formula	symmetry	functional	result
triclinic C₁₃H₁₃Br₃O₃	P-1	DFT-HSE06	computed least direct gap 4.39 eV; computed band gap with spin-orbit coupling 4.39 eV
monoclinic LiSr₂ScB₄O₁₀	P2₁/c	DFT-HSE06	computed least direct gap 6.76 eV; computed band gap with spin-orbit coupling 6.76 eV
C2H20CdN6O12S2	P-1	r2SCAN+rVV10	computed least direct gap 5.13 eV
K2PdO2	Immm	DFT-HSE06	computed least direct gap 3.51 eV; computed band gap with spin-orbit coupling 3.31 eV
orthorhombic K₄CaSi₃O₉	Ama2	DFT-HSE06	computed least direct gap 6.01 eV; computed band gap with spin-orbit coupling 5.98 eV
RbTlAgCl6	C2	DFT-HSE06	computed least direct gap 1.72 eV; computed band gap with spin-orbit coupling 1.65 eV
monoclinic NaAgBe₂Cl₆	C2/c	DFT-r2SCAN	computed least direct gap 4.21 eV
orthorhombic Tl₂SeOF₄	Cmcm	r2SCAN+rVV10	computed least direct gap 3.77 eV; computed band gap with spin-orbit coupling 3.58 eV
monoclinic CaYTi₂O₆	Pc	DFT-HSE06	computed least direct gap 1.52 eV
Ag4RhF7	F-43m	DFT-HSE06	computed least direct gap 2.30 eV; computed band gap with spin-orbit coupling 2.23 eV
IrBrCl6	C2/c	DFT-HSE06	computed least direct gap 0.95 eV
triclinic K₄CuSi₂O₇	P-1	DFT-r2SCAN	computed least direct gap 1.73 eV
Na2HgMnBr6	R3	DFT-HSE06	computed least direct gap 2.36 eV; computed band gap with spin-orbit coupling 2.34 eV
monoclinic CeAsO₃	P2₁/m	DFT-HSE06	computed least direct gap 3.53 eV
Sr(OH)2·H2O	Pmc21	GW (G₀W₀@r2SCAN)	computed least direct gap 7.95 eV; quasiparticle weight at valence top 0.80; quasiparticle weight at conduction bottom 0.87; computed band gap with spin-orbit coupling 7.91 eV; computed least direct gap with spin-orbit coupling 7.94 eV
monoclinic Ba₅Bi₂	C2/c	DFT-HSE06	computed least direct gap 0.18 eV; computed band gap with spin-orbit coupling 0.13 eV